Computed values

A V(Ga)^{0} center (next to 2 Ga and 10 Sc) in ordered Sc3.5Ga1.5N (No. 65) (24-atom cell, from the pure elements) was studied in OFR2 (remark: doubtful: it includes the strain energy of another functional's geometry), where its E_f equals 2.87 eV.

Within PET-MAD-S 1.6 (machine-learned potential), a W(i)^{0} center in HfWRuC (No. 187) (32-atom cell, from the pure elements) is found to have an E_f of 1.84 eV.